Y2MnFe3Ge4 [C222] by GGA-PBEsol → net moment 0.50 μB per atom
rhombohedral RbK2TiCl6 [R-3] by DFT-LDA → net moment 0.10 μB per atom
trigonal RbLiRuF6 [P312] by r2SCAN+rVV10 → net moment 0.22 μB per atom
tetragonal GdPt2Si2 [P4/nmm] by GGA-PBEsol → net moment 1.41 μB per atom
hexagonal MnCuGa [P63/mmc], (10-10) slab, thickness t = 10.6 Å by GGA-PBEsol → net moment 1.01 μB per atom
trigonal IrCo3Ni2 [P3m1], (11-20) slab, thickness t = 7.7 Å by r²SCAN → net moment 1.30 μB per atom
tetragonal MnAl [P4/mmm], (101) slab, thickness t = 12.8 Å by GGA-PBEsol → net moment 1.19 μB per atom
hexagonal RhCo3 [P63/mmc], (0001) slab, thickness t = 6.1 Å by r²SCAN (remark: doubtful) → net moment 1.75 μB per atom
monoclinic Ir8Rh2Co [C2/m], (001) slab, thickness t = 11.6 Å by r²SCAN → net moment 0.38 μB per atom
tetragonal Sc5MnCu4 [P4/mmm], (110) slab, thickness t = 6.7 Å by HISS (remark: doubtful) → net moment 0.20 μB per atom
monoclinic Fe4ZnGa [C2/m], (100) slab, thickness t = 14.0 Å by r²SCAN → net moment 1.74 μB per atom
monoclinic V2Sn3S10 [C2/m], ultrathin sheet, 2-layer by HSE06+D3(BJ) → net moment 0.13 μB per atom
orthorhombic VCr2Pt8 [Immm] by GGA-PBEsol → net moment 0.43 μB per atom
Li2NiO2, slab cut parallel to the (0001) plane, ~10 Å thick, outermost Li replaced by Na by OFR2 → net moment 0.36 μB per atom
tetragonal CdCoOS [P4/nmm] by r²SCAN → net moment 0.65 μB per atom
cubic CmO2 [Fm-3m], (111) slab, thickness t = 9.3 Å by PBEsol+SOC → net moment 1.87 μB per atom